When RhTi₆Ge (F4₁32, cubic) is calculated with GGA-PBEsol, the ΔHf is -0.5 eV atom⁻¹.
When K3Mn2Pd2F12 (P1) is calculated with r2SCAN+U, the ΔHf is -2.5 eV atom⁻¹.
When Mg₇Sm₂Sb₇ (P3̄m1, trigonal) is calculated with r²SCAN, the cell volume per atom is 28 Å3/atom.
We ran a test of r2SCAN+U's magnetic order (no splitting calculated) on Rh₄Mn₃LaO₁₂ (Im3̄, cubic) and found that its average altermagnetic spin splitting (HSE06) is 0.000 eV.
When GaIrI6 (F222) is calculated with r2SCAN+D4, the magnetization M is 0.0 Bohr magnetons per atom.
When VSrNaO₄ (P2₁/c, monoclinic) is calculated with r²SCAN, the mass per unit volume is 3.75 g cm⁻³, the energy relative to the most stable decomposition products is -12 meV per atom and the E_coh is 5.54 eV atom⁻¹.
We ran GGA-PBE on Sc5ZrSi4 (P4/m) and found that its magnetization M is 0.0 Bohr magnetons per atom.
When IrV₂C (P6₃/mmc, hexagonal) is calculated with r²SCAN, the cell volume per atom is 11 Å3/atom.
We ran r²SCAN on AgBa₃Si₅ (P6̄2m, hexagonal) and found that its bulk modulus is 58 GPa.
When TiHg₃S₂F₆ (P3̄m1, trigonal) is calculated with r2SCAN+rVV10, the mass per unit volume is 6.25 g cm⁻³, the energy relative to the most stable decomposition products is 54 meV per atom and the E_coh is 3.63 eV atom⁻¹.
We ran r²SCAN on Cr₃Co₂O₈ (R3̄m, rhombohedral) and found that its mass per unit volume is 4.95 g cm⁻³, its energy relative to the most stable decomposition products is 85 meV per atom, its E_coh is 5.15 eV atom⁻¹ and its N(EF) is 0.40 per eV per atom.
We ran r²SCAN on NaCsH₂ (I4̄2d, tetragonal) and found that its shear modulus is 4 GPa and its elastic modulus is 11 GPa.